DFT results

TiC [Fm-3m], (311) surface, 15.7 Å slab, cut between atomic planes 0.65 Å apart, with C outermost on one side and Ti on the other, reconstructed in a cell of 5.30 × 6.12 Å at 107°, on the side cut with C outermost, for the Ti atom 0.84 Å below the outermost atom by r2SCAN (remark: may depend on the slab's thickness; r2SCAN probably overstates the clean faces' magnetism) => net Bader charge 1.58 e, d_min(Ti-C) 2.01 Å, local magnetic moment 0.11 μ_B
beta-gallia, substitutional B on the Ga site, neutral defect, B off-center at the tetrahedral Ga site by HSE06 => d(B–O) for the nearest O atom among the neighbours of B and of its original site 1.39 Å, radial force constant for the shortest B–O contact (counting O atoms neighbouring B or its unrelaxed site) 21.6 eV/Å², interatomic distance from B to each of its 2nd to 3rd nearest O among the neighbours of B and of its original site 1.42 Å, B–O bond-stretching force constant k (2nd–3rd closest O among the neighbours of B and of its original site) 16.9 eV/Å², interatomic distance between B and the 4th nearest of the oxygen atoms neighboring it or its starting position 2.54 Å, k_stretch(B–O) for the 4th closest O to B among those adjacent to it or to its initial site -2.9 eV/Å²